DFT results

## tetragonal Sc2CuSi2 (P4/mbm, No. 127)
SCAN results
V/N: 16.4 Å^3/atom

## hexagonal BaMgOPo (P6_3mc, No. 186), under biaxial strain of +3% in the (0001) plane
PET-MAD-S 1.6 (machine-learned potential) results
remark: without LO-TO splitting
ω_max(Γ): 617 cm-1

## monoclinic In2GaAlP4 (Pm, No. 6), uniaxially strained by -2% along [010]
hybrid DFT (HSE06) results
remark: without LO-TO splitting
ω_max(Γ): 426 cm-1

## CaWO4 (P2/c)
DFT (r2SCAN) results
remark: doubtful: two programs disagree under PBEsol
energy per atom referenced to the I41/a structure: 25.19 meV/atom

## trigonal MgYPt2Si2 (P-3m1, No. 164)
DFT (PBEsol) results
min. optical phonon freq. at Γ (imag. as negative): 82.55 cm-1
basal-plane resistivity due to electron-phonon scattering at room temperature: 17.39 μΩ·cm
e-ph resistivity at room temperature (I ∥ c): 53.16 μΩ·cm
electron-phonon coupling strength λ: 0.617
electron mean free path λ (300 K): 6.032 nm

## W5TaN6 (P3m1)
PET-OMat-S (machine-learned potential) results
min. optical phonon freq. at Γ (imag. as negative): 31.32 cm-1

## rhombohedral BaS2O6 (R3, No. 146)
HSE06+D3(BJ) results
bulk elastic modulus: 9 GPa

## monoclinic Fe3Co2Ni (P2/m, No. 10)
DFT (r2SCAN) results
remark: doubtful: it relaxed to a cell whose proportions differ from the given one's by over 8%
V/N: 11.4 Å^3/atom

## tetragonal Rh2PdAl (P4/mmm, No. 123)
DFT (PBEsol) results
V/N: 13.7 Å^3/atom

## monoclinic Hg3STe2 (Cc, No. 9)
hybrid DFT (HSE06) results
V/N: 32.0 Å^3/atom

## rhombohedral PtAl4 (R-3m, No. 166)
DFT (PBEsol) results
remark: without LO-TO splitting
ω_max(Γ): 364 cm-1

## trigonal B4N2PAs (P3m1, No. 156), sheared by +0.75% between the [11-20] and [0001] axes
hybrid DFT (HSE06) results
remark: doubtful
calculated minimum vertical band gap: 0.605 eV